Simulation summary

HSE06 on r2SCAN geometries gives a Zn atom (bonded to 4 O; 2.91 Å from the defect) at interstitial H (charge -1; as H on metal; nearest metals Ga at 1.7 Å, Zn at 1.8 Å, Ga at 2.9 Å, Zn at 2.9 Å and Ga at 3.2 Å) in InGaZnO₄ in the amorphous state (remark: such values missed their lab check; a learned potential made the glass; usually not the lowest form at this charge) a ⁶⁷Zn quadrupolar coupling constant C_Q of -24.3 MHz.